Task: estimate the one-shot HSE06 on r²SCAN+rVV10 orbitals and geometries result for a polar o-phase (Pca21) ZrO<sub>2</sub> (011) film with 5 layers of metal ions and vacuum on both sides (polar axis c, bare) (remark: this method missed its lab check; it may have no barrier to the lower form; only metastable; the k-mesh can miss a band edge).
Answer: ionisation energy (from the bulk band edge, polarization's positive face) 6.29 eV and ionisation energy (from the bulk band edge, polarization's negative face) 7.60 eV